orthorhombic ordered Sn$_{0.5}$Ge$_{0.5}$O (space group Cmc2$_{1}$)
functional: SCAN
hole mass (harmonic mean over directions): 0.959 m_e

rhombohedral carbon (C) (space group R$\bar{3}$m), initial symmetry R$\bar{3}$m, configuration 2
functional: GFN1-xTB (tight binding)
energy relative to the P63/mmc structure: 3.43 meV/atom